Calculated properties

## TiAu₂ (I4/mmm), palladium on the gold site, on 1 of 18 sublattice sites
DFT-r2SCAN results
density of states within about 0.4 eV of the Fermi level: 0.524 states/eV per atom
spin polarisation near the Fermi level: 39.18 %
net spin moment of the cell: 4.096 μB
largest spin moment on one atom: 0.490 μB